DFT results

Calculations on Pt3Al5 (C2/m) with PET-OMat-S (machine-learned potential) yield a Hill-averaged shear modulus G_H of 24.44 GPa, a VRH Young's modulus of 68.46 GPa, a ν_H of 0.401, a polycrystalline longitudinal sound velocity of 3.899 km s⁻¹, an isotropic aggregate V_S of 1.586 km s⁻¹ and an elastic Debye temperature θ_D of 214.9 K.

Calculations on BaLaPSe (R3m) with MACE-MPA-0+D3(BJ) (machine-learned potential) yield a Hill-averaged shear modulus G_H of 32.49 GPa, a VRH Young's modulus of 81.78 GPa, an elastic constant C11 of 98.16 GPa, an elastic constant C12 of 33.40 GPa, an elastic constant C13 of 39.46 GPa and an elastic constant C33 of 87.53 GPa.

Calculations on AsAu4Bi2PSr4 (P3m1) with PET-MAD-S 1.6 (machine-learned potential) yield a Hill-averaged shear modulus G_H of 24.90 GPa, a VRH Young's modulus of 64.11 GPa, an elastic constant C11 of 103.5 GPa, an elastic constant C12 of 53.71 GPa, an elastic constant C13 of 26.80 GPa and an elastic constant C33 of 59.89 GPa.

Calculations on Fe5In2Si (Fmmm) with PET-OMat-S (machine-learned potential) (remark: not the ground state) yield a Hill-averaged shear modulus G_H of 45.23 GPa, a VRH Young's modulus of 120.1 GPa, a highest Γ-point phonon frequency of the simulation cell of 315.6 1/cm, a ν_H of 0.328, a polycrystalline longitudinal sound velocity of 4.673 km s⁻¹ and an isotropic aggregate V_S of 2.365 km s⁻¹.